Simulation summary

Crystal; Space group; System; Method; Remark; Conduction band minimum below the vacuum level [eV]; experiment
KRbS; Pnma; (110) surface plane, 10.6 Å thick film; rVV10; -; 1.74; -
CaLiSb; Pnma; (001) surface plane, 16.4 Å thick film; HSE12; -; 1.57; -
KS2Sc; R-3m; (11-20) surface plane, 9.5 Å thick film; LDA; -; 3.04; -
BiI2S2Sb; Pmn21; 2D form, N = 2 layers; HSE06@PBE; -; 3.78; -
BaIn2Te4; P4/nbm; (101) surface plane, 5.4 Å thick film; r²SCAN+D4; -; 3.45; -
BiNaRbTl; -; film, in (11-20) orientation,, ~11 Å thick, indexed on the ordered crystal's axes, outermost Na replaced by K; HSE; -; 1.62; -
Ba3MoO6; C2/m; (010) surface plane, 12.1 Å thick film; r²SCAN; doubtful: the cells may differ in a second way, such as a distortion that only some of them made, so their differences needn't come from the stated change; 2.00; -
ReTe2 (rhenium ditelluride); P-1; 2D form, N = 2 layers; LDA; -; 3.97; -
Pb2S2SnTe; P-3m1; (11-20) surface plane, 8.5 Å thick film; LAK; -; 3.25; -
Ge5Sn; P21/m; (010) surface plane, H-terminated 6.2 Å slab; GGA-PBEsol; -; 3.52; -
LuNaSe2; R-3m; (11-20) surface plane, 10.0 Å thick film; LDA; -; 3.34; -
SnS (tin monosulfide); Cmc21; 2D form, 1 layer thick; HISS; -; 2.90; SnS (Pnma): electron affinity = 3.65 eV (single crystal, 300 K, XPS and IPES)
Cd2InNaS4; I-42m; (100) surface plane, 9.0 Å thick film; LDA; -; 4.46; -
CuIrS2; C2/m; (001) surface plane, 12.2 Å thick film; optB86b-vdW; -; 4.83; -
NaSO2; P2/c; (001) surface, 5.8 Å film; r²SCAN; -; 1.60; -
Al5AsP2Sb2; R3m; (11-20) surface plane, 8.2 Å thick film; LDA; -; 4.36; -